compound  symmetry  functional  remark  result
V<sub>2</sub>SnI<sub>6</sub>  P-31m, #162  r2SCAN+rVV10  the magnetic order is undecided  largest atom-resolved magnetic moment 2.68 Bohr magnetons; net magnetization 0.22 T; ferromagnetic stabilization energy relative to the lowest competing magnetic order 0.0 meV per magnetic atom
Ca2CoSi  R3m  r2SCAN  -  largest atom-resolved magnetic moment 0.85 Bohr magnetons; net magnetization 0.00 T; absolute value of the spin polarization at E<sub>F</sub> 0.00 %; ferromagnetic stabilization energy relative to the lowest competing magnetic order -10 meV per magnetic atom